DFT results

ordered GaP$_{0.5}$As$_{0.5}$, thin film exposing the (010) face, approximately 14 Å in thickness, {11-20}-oriented in the parent hexagonal frame, antimony in place of the outermost arsenic; OFR2; electron affinity (EA): 4.10 eV
Zr$_6$PS$_9$Te$_2$, two-dimensional crystal, two dopants in close proximity; GGA-PBEsol (remark: doubtful); electron affinity (EA): 5.05 eV
MnAs2F12, neutral F vacancy (site 5 of 6) in a sheet, 45-atom cell; LDA+U (remark: doubtful); electron affinity (EA): 7.66 eV
monoclinic AlPS$_4$ (space group C2/m, No. 12), two-dimensional crystal, 2 monolayers; r2SCAN+D4; electron affinity (EA): 3.85 eV
trigonal Pb$_2$CdSe$_3$ (10$\bar{1}$0) surface (space group P$\bar{3}$m1, No. 164), 10.9 Å thick film; GGA-PBEsol; electron affinity (EA): 4.19 eV
Ba$_2$CuP$_2$O$_8$, thin film exposing the (001) face, thickness ~13 Å, Se replacing the outermost O atoms; r²SCAN; electron affinity (EA): 6.11 eV
HfTiPt2Se8 (space group C2), sheet, 2 layers; TASK (remark: doubtful: the k-points may have missed a band edge, or a crossing of bands); electron affinity (EA): 4.65 eV
monoclinic Ga$_2$AlAs$_3$ (100) surface (space group C2, No. 5), 12.0 Å thick film; GGA-PBEsol; electron affinity (EA): 4.19 eV